Simulation summary

Ca2Rh(111) surface (Fm-3m, #225), 15.7 Å film | optB86b-vdW | DOS within ~0.2 eV of E_F 0.831 states/eV per atom
ScMn2Al5 (I4/mmm), (100) surface, 9.8 Å film | r2SCAN | DOS within ~0.2 eV of E_F 0.477 states/eV per atom | spin polarization ratio near the Fermi energy -15.00 % | maximum spin magnetic moment on a single atom 3.948 μ_B
Hf2N4NbV(010) surface (Cm, #8), 7.8 Å film | r²SCAN+D3(BJ) | DOS within ~0.2 eV of E_F 0.395 states/eV per atom
MnPtRh3(010) surface (P2_1/m, #11), 7.6 Å film | r2SCAN (remark: not the ground state; doubtful) | DOS within ~0.2 eV of E_F 1.235 states/eV per atom | spin polarization ratio near the Fermi energy 19.88 % | maximum spin magnetic moment on a single atom 4.315 μ_B
MgPdRhSc(110) surface (F-43m, #216), 4.5 Å film | optB86b-vdW | DOS within ~0.2 eV of E_F 0.390 states/eV per atom
Pd5Au (C2/m), (010) surface, 12.4 Å film | r2SCAN (remark: doubtful) | DOS within ~0.2 eV of E_F 1.886 states/eV per atom
Ag5SSe2(100) surface (Imm2, #44), 6.6 Å film | PBEsol | DOS within ~0.2 eV of E_F 0.416 states/eV per atom
BaSi2 (C2/m), (010) surface, 4.2 Å film | MS1 | DOS within ~0.2 eV of E_F 0.174 states/eV per atom
Pd3V2(110) surface (I4/mmm, #139), 5.7 Å film | r²SCAN+D3(BJ)-ATM | DOS within ~0.2 eV of E_F 1.107 states/eV per atom
MgAgSn (I4/mmm), (110) surface, 4.5 Å film | r2SCAN | DOS within ~0.2 eV of E_F 0.244 states/eV per atom
PdPtSi2(010) surface (P2_1/m, #11), 5.3 Å film | r2SCAN | DOS within ~0.2 eV of E_F 0.390 states/eV per atom
Ni3Sn-type InTi3(10-10) surface, 10.1 Å film | PBEsol | DOS within ~0.2 eV of E_F 1.452 states/eV per atom
Au3Al2 (Pnma), (100) surface, 17.9 Å film | r²SCAN+D4 | DOS within ~0.2 eV of E_F 0.306 states/eV per atom
YScPt (P-62m), (10-10) surface, 18.3 Å film | rev-vdW-DF2 | DOS within ~0.2 eV of E_F 1.153 states/eV per atom
CaZr4Zn5 (P4/mmm), (110) surface, 9.5 Å film | vdW-DF-C09 | DOS within ~0.2 eV of E_F 0.906 states/eV per atom
Ag2LaZn(10-10) surface (R-3m, #166), 7.9 Å film | r2SCAN (remark: doubtful: the cells may differ in a second way, such as a distortion that only some of them made, so their differences needn't come from the stated change) | DOS within ~0.2 eV of E_F 0.728 states/eV per atom
Ti4ZnGeC2 (P-6m2), (11-20) surface, 6.1 Å film | LDA | DOS within ~0.2 eV of E_F 0.750 states/eV per atom
Al3Ru6TaTi2(10-10) surface (P-3m1, #164), 3.7 Å film | PBEsol | DOS within ~0.2 eV of E_F 1.015 states/eV per atom
As2Ni3Sb2(010) surface (P2_1/c, #14), 6.4 Å film | BEEF-vdW | DOS within ~0.2 eV of E_F 0.976 states/eV per atom
Br6Fr2Nb(110) surface (Fm-3m, #225), 7.6 Å film | PBEsol | DOS within ~0.2 eV of E_F 1.319 states/eV per atom
PRhTa(010) surface (Pnma, #62), 5.6 Å film | rev-vdW-DF2 | DOS within ~0.2 eV of E_F 0.706 states/eV per atom
Al4RhRu3(100) surface (I4/mmm, #139), 10.5 Å film | LDA (remark: doubtful) | DOS within ~0.2 eV of E_F 0.711 states/eV per atom
BaGa2Ni (R-3m, #166) | WC | DOS within ~0.2 eV of E_F 0.748 states/eV per atom | average band velocity magnitude at E_F 4.375 10⁵ m/s
CaSi2Zn2(100) surface (I4/mmm, #139), 8.3 Å film | r²SCAN+D3(BJ)-ATM (remark: doubtful) | DOS within ~0.2 eV of E_F 0.290 states/eV per atom